Task: estimate the HSEsol result for In on Hf's site next to interstitial H in monoclinic HfO2 (space group P21/c) (in its lowest form at each charge) (remark: not checked against measurements).
Answer: V$_{rel}$ (q = 0) 3.8 Å^3, slope of the defect formation energy versus biaxial strain in the (001) plane (tensile positive) for charge state 0 -76 meV/% and strain derivative of the defect formation energy under uniaxial tension along [100], charge state 0 -32 meV/%